{"formula": "reaction Ta(N(CH3)2)5* + H* → Ta(N(CH3)2)4* + HN(CH3)2* on Si-terminated TaSi2(10-12)", "xc": "rev-vdW-DF2", "remark": "the saddle is only one stage's, and another may be higher; DFT didn't follow the whole path", "Ta–N distance in the transition state, breaking bond [Å]": 2.17, "N-H bond length in the transition state (forming bond) [Å]": 1.62, "rigid-slab imaginary frequency at the first-order saddle point, given as a positive number [cm⁻¹]": 477, "net Bader charge of the adsorbate at the transition state [e]": -0.07, "zero-point energy correction to the forward activation energy [eV]": 0.00}
{"formula": "O3 adsorbed on chlorinated monoclinic HfO2(-111), with 2.3 terminal Cl and 6.9 bridging Cl per nm²", "case": "coverage 0.76 per nm², reacted: split into O2Cl (with Cl from the surface, unbound) and O (on Hf), 1 O-O bond opened", "xc": "rev-vdW-DF2//r2SCAN+rVV10", "remark": "not checked against measurements; other products may be lower", "reactive adsorption energy relative to the gas-phase molecule (negative = exothermic) [eV]": -0.52}
{"formula": "hydroxylated m-ZrO2(-111) with 4.5 bridging OH/nm²", "case": "reaction O-H* + HfCp(OMe)3 → O-Hf(C5H5)(OMe)2* + MeOH (HfCp(OMe)3 = (cyclopentadienyl)trimethoxohafnium), 1.33 nm² cell, gas at 10 Pa", "xc": "transition-state theory on ωB97M-V//r2SCAN+rVV10", "remark": "r2SCAN+rVV10 missed its lab check on sticking probabilities; a lower path may exist; includes a rearrangement of the surface; with estimated vibrations", "lg(k/s⁻¹) for the reaction starting from the adsorbed state, 250 °C": 0.6}
{"formula": "migration of atomic boron into the Mo(321) stepped surface", "case": "1.8 B atoms/nm², from its most stable site up to 2.15 Å deep to that 2.15 to 4.3 Å deep", "xc": "r2SCAN+rVV10 on rescaled rev-vdW-DF2 geometries", "remark": "not checked against measurements", "Ea (overall, without ZPE) [eV]": 2.04}
{"formula": "aqueous [Ag(C2H3N3)(H2O)2]⁺", "case": "distorted T-shaped, singlet, ligand bound by 1 ring N, protonated at ring N; ligand, in any protonation state: 1,2,4-triazole", "xc": "B3LYP-D4/C-PCM with no outer waters", "O-H bond distance (most positive H) [Å]": 0.971, "ZPE [kJ mol⁻¹]": 284.4, "ligancy of Ag": 3}
{"formula": "SiGe (F-43m) with 6.25% of the Si atoms replaced by Tl (1.5×10²¹ cm⁻³)", "case": "ordered alloy, periodic array of neutral dopants, at the undoped r2SCAN lattice, no spin-orbit coupling", "xc": "TASK on r2SCAN geometries", "remark": "not checked against measurements", "Fermi level depth below the valence band maximum (undoped host, rigid-band approximation, same hole concentration) [eV]": 0.501, "density of states at EF with the host bands unperturbed and EF shifted to give the same hole concentration [per eV per cm³]": 5e+21}
{"formula": "elementary step SiF3I* + * → SiF2I* + F* on tetragonal WSi2(112) with Si termination", "xc": "harmonic transition-state theory on optB88-vdW//rev-vdW-DF2", "remark": "the same calculation in rev-vdW-DF2 missed its lab check on barriers", "log10(k1/s⁻¹), forward step, T = 200 °C": 3.0, "log10(k1/s⁻¹), forward step, T = 300 °C": 4.7, "log10(k1/s⁻¹), forward step, T = 400 °C": 5.8, "log10 of the reverse rate coefficient in s⁻¹ per surface site at 300 °C, for unit coverages of the reacting species": -5.3, "log10 of the reactive sticking probability at 300 °C": -7.8}
{"formula": "adsorbed B2H6 on alpha-quartz SiO2(0001), 9.7 geminal SiOH/nm²", "case": "coverage 0.70 per nm², intact", "xc": "r2SCAN+rVV10", "E_def,surf [eV]": 0.01, "adsorbate distortion energy [eV]": 0.00, "interaction energy of the deformed adsorbate and surface [eV]": -0.25, "nonlocal vdW term of the adsorption energy [eV]": -0.14}
{"formula": "Si (silicon)", "sg": "Fd-3m", "case": "periodically ordered alloy containing 1 Ge_Si per 32 Si lattice sites, neutral Si31Ge cell of symmetry I-43m, in shear on (111) along [11-2], other stresses relaxed", "xc": "DFT (PBEsol)", "τ_true at shear strain γ = 21% [GPa]": 6.25, "τ_true at shear strain γ = 24.5% [GPa]": 6.53, "τ_true at shear strain γ = 28% [GPa]": 6.64, "τ_true at shear strain γ = 31.5% [GPa]": 6.49}
{"formula": "gas-phase reaction HF + Si(CH3)(OSiH3)3 → CH4 + SiF(OSiH3)3", "case": "second reactant: a molecular model of a methyl; surface modeled: a low-k organosilicate", "xc": "r2SCAN-D4//ωB97X-D3(BJ)", "remark": "not checked against measurements", "298 K activation enthalpy for the singlet channel measured from the separated-reactant asymptote [kJ mol⁻¹]": 117.7}
{"formula": "MgO", "sg": "Fm-3m", "case": "vacancy of Mg, charge +2, spin 2, about D4h symmetry, nucleus: Mg with 6 O at 2.06 to 2.13 Å, 2.13 Å from the atom with the most spin, mean of 4 alike", "xc": "r2SCAN on HSE06 geometries", "remark": "HSE06, which gave the structure, may spread the hole too far; the isotropic part lacks core polarization", "isotropic HFCC of magnesium-25 [MHz]": 0.94, "²⁵Mg axial hyperfine parameter b (A∥ = a + 2b) [MHz]": 0.04}
{"formula": "gaseous W(tBu)F5", "case": "name: (tert-butyl)pentafluorotungsten", "xc": "ωB97M-V without VV10//ωB97X-D3(BJ)", "permanent electric dipole moment [D]": 3.06}